According to DFT-r2SCAN, Al₄F₁₈MgNiTl₂(12̄0) surface in P1̄, triclinic has a surface energy of 0.79 J m⁻².

According to DFT-r2SCAN, B₂NiW(001) surface in C2/m, monoclinic (no spin) has a surface energy of 2.62 J m⁻².

According to DFT-r2SCAN, CoTe₂Tl(011̄3) surface in P3̄m1, trigonal has a surface energy of 0.29 J m⁻².

At the r2SCAN+rVV10 level, Ag₂HgS₄Sn(001) surface in I4̄2m, tetragonal shows a surface energy of 0.39 J m⁻².

At the DFT-r2SCAN level, InSe₂Tl(0001) surface in R3̄m, rhombohedral (remark: may be polar) shows a surface energy of 0.49 J m⁻².

According to r2SCAN+rVV10, BLi₂(021) surface in Cmcm, orthorhombic has a surface energy of 0.61 J m⁻².

At the DFT-r2SCAN level, Be₄Co₃Fe(110) surface in Im3̄m, cubic shows a surface energy of 2.49 J m⁻².

At the DFT-r2SCAN level, Cr₃GaMn₂Se₈(011̄2) surface in R3̄m, rhombohedral (remark: may be polar) shows a surface energy of 0.66 J m⁻².

According to DFT-r2SCAN, GeO₂(001) surface in P2/m, monoclinic has a surface energy of 1.00 J m⁻².

According to DFT-r2SCAN, AlHfNbZr(104) surface in Amm2, orthorhombic has a surface energy of 2.06 J m⁻².

At the r2SCAN+rVV10 level, Ge₁₁N₆Sr₁₄(011) surface in Pmmn, orthorhombic shows a surface energy of 0.89 J m⁻².

At the DFT-r2SCAN level, O₈PbTh₃(211̄) surface in P4/nbm, tetragonal shows a surface energy of 0.93 J m⁻².

According to DFT-r2SCAN, B₂MoO₆(100) surface in C2, monoclinic has a surface energy of 0.19 J m⁻².

At the DFT-r2SCAN level, the (10-3) surface of Sc2Zr2GeO6(BO3)2 in C2 shows a surface energy of 1.22 J m⁻².

According to DFT-r2SCAN, C₁₀Mo₄Sc₄TaTi(101̄6) surface in P3̄m1, trigonal (another cut) has a surface energy of 1.75 J m⁻².

At the r2SCAN+U level, BiLu₃Mo₂O₁₂(100) surface in C2, monoclinic shows a surface energy of 0.65 J m⁻².